[PW6B95-D3(BJ)//ωB97X-D3(BJ)] the gas-phase protolysis VCl4 + (CH3)3CNH2 → V((CH3)3CNH)Cl3 + HCl (remark: the same calculation in ωB97M-V missed its lab check on transition metals' reaction enthalpies): ΔH of reaction at 298 K = -1.5 kJ mol⁻¹
[HSE06 on r²SCAN geometries] amorphous gallium zinc oxide with an atomic Ga:Zn ratio of 1:5, O atom (bonded to 1 Ga and 3 Zn; to 1 Ga and 2 Zn without the defect; 3.08 Å from the defect) at interstitial H (charge -1; as H on metal; nearest metals Zn at 1.5 Å, Zn at 2.0 Å, Zn at 2.7 Å, Zn at 2.8 Å and Zn at 3.0 Å) (remark: such values missed their lab check; a learned potential made the glass; usually not the lowest form at this charge): ¹⁷O quadrupole coupling C_Q (eQV_zz/h) = 3.88 MHz